DFT results

Within DFT-r2SCAN, Zr6C5 (C2/m, no. 12) is found to have a work of adhesion to sapphire(0001) by r2SCAN of 1.85 J/m², an energy of the interface with sapphire(0001) by r2SCAN of 2.56 J/m² and a wetting ratio with sapphire(0001) by r2SCAN of 0.37. Within DFT-r2SCAN, HfTiC2 (R-3m, no. 166) is found to have a work of adhesion to sapphire(0001) by r2SCAN of 0.79 J/m², an energy of the interface with sapphire(0001) by r2SCAN of 2.88 J/m² and a wetting ratio with sapphire(0001) by r2SCAN of 0.22. Within DFT-r2SCAN, Rh3Ir2 (P21/m) is found to have a work of adhesion to sapphire(0001) by r2SCAN of 1.59 J/m². Within DFT-r2SCAN, CaPdCu4 (P-6m2) is found to have a work of adhesion to sapphire(0001) by r2SCAN of 2.16 J/m². Within DFT-r2SCAN, HfTiRu2 (P4/mmm, no. 123) is found to have a work of adhesion to sapphire(0001) by r2SCAN of 2.40 J/m².